Calculated properties

r²SCAN run on Hg2AgZr3 [Cmmm, no. 65], neutral Hg vacancy, Hg-rich finished: defect formation energy = 2.38 eV
r2SCAN+U run on V3P2O8 [Cmce, no. 64], neutral vanadium vacancy, V-rich finished: defect formation energy = 1.57 eV
r²SCAN run on Zr4MgN5 [I4/m, no. 87], neutral N vacancy, N-rich finished: defect formation energy = 4.11 eV
r²SCAN run on Pd7Se2 [P21/c, no. 14], neutral Se vacancy, Se-rich finished: defect formation energy = 1.89 eV
r²SCAN run on perovskite SrIrO3 [Pnma], neutral O vacancy, O-rich finished: defect formation energy = 3.41 eV
r²SCAN run on Li2ZrN2 [P-3m1], neutral N vacancy, N-rich finished: defect formation energy = 4.43 eV
r2SCAN+rVV10 run on LiSr4AsTe2Se [P63/mmc], neutral Se vacancy, Se-rich finished: defect formation energy = 5.24 eV
r²SCAN run on thiospinel Co2NiS4, neutral S vacancy, S-rich finished: defect formation energy = 2.72 eV
r²SCAN run on TaO5As [Pnma, no. 62], neutral O vacancy, O-rich finished: defect formation energy = 2.27 eV
r2SCAN+rVV10 run on PbHgS2 [R-3m], neutral Pb vacancy, Pb-rich finished: defect formation energy = 1.68 eV
r²SCAN run on orthorhombic W2C, neutral C vacancy, C-rich finished: defect formation energy = 0.33 eV
r²SCAN run on GaAlB2O6 [P2/c, no. 13], neutral O vacancy, O-rich finished: defect formation energy = 6.26 eV